First-principles data

Task: estimate the r²SCAN+rVV10 result for C12H12CuN10O2 in P21/c.
Answer: other spins edge below the valence band top 0.29 eV and other spins edge above the conduction band bottom 0.86 eV